r²SCAN gives Fe₃Rh₃Si₂ (R3m, rhombohedral) a (ρλ)_max (worst transport axis) of 20.3 ×10⁻¹⁶ Ω m² and a current spin polarization of 95 %. r²SCAN+rVV10 gives Mn₂ZrTe₄ (C2/m, monoclinic) a magnetization M of 0.00 μB per atom. r²SCAN shifted to the HSE06 gap predicts that LiSc2RuO6 (P21/c) has a principal refractive index at 589 nm (axis inclined 21° to c) of 2.47, a refractive index along the b axis at 589 nm of 2.52 and a 589 nm refractive index along an indicatrix axis inclined at 52° to a of 2.58. r²SCAN+U+rVV10 gives Li₆CrI₈ (I4/mmm, tetragonal) a ΔE_f of -1.20 eV/atom. HSE gives Sr₂LaTi₂O₇ (Cm, monoclinic) a calculated band gap E_g of 0.00 eV. r²SCAN predicts that Ca₂Ni₃Si₂ (C2/m, monoclinic) has an electric field gradient V_zz at Ca of -3.49 ×10²¹ V/m², an asymmetry parameter of the electric field gradient at Ca of 0.94, a magnitude of C_Q(Ca) of 3.45 MHz, a position of the highest-frequency peak in the calcium NQR spectrum of 0.669 MHz, an electric field gradient V_zz at Si of -2.52 ×10²¹ V/m² and an asymmetry parameter of the electric field gradient at Si of 0.55. r²SCAN+U+rVV10 predicts that CsCoRhCl6 (C2) has an electron density-of-states effective mass of 15 m_e, a N_c at room temperature of 1.4e+21 cm⁻³, an energy distance to the next-lowest conduction band with the same spin orientation of 0.01 eV, an absolute energy difference between the majority- and minority-spin conduction band edges of 0.01 eV, a m_h of 6.7 m_e and a hole DOS effective mass of 4.8 m_e. r²SCAN gives WPd6Ag (P4/mmm) a reflectivity for light of wavelength 450 nm of 65 %, a reflectivity for light of wavelength 550 nm of 68 %, a reflectivity for light of wavelength 633 nm of 67 % and a reflectivity for light of wavelength 650 nm of 68 %.